Crystal & System & Functional & Remark & Adsorption energy (negative if bound) [eV] \\
\hline
Et2O adsorbed on hydroxylated α-Al2O3(0001), with 15.3 bridging OH per nm² & intact molecule, surface coverage 0.73 nm^-2 & r²SCAN+rVV10 & not checked against measurements & -0.70 \\
Hf(OMe)4 adsorbed on hydroxylated monoclinic HfO2(-111), with 2.3 terminal OH and 2.3 bridging OH per nm² & intact molecule, surface coverage 0.76 nm^-2 & ωB97M-V//r²SCAN+rVV10 & not checked against measurements; counts from the monomer, though the vapour can be largely dimers; a bond of the surface opens & -4.38 \\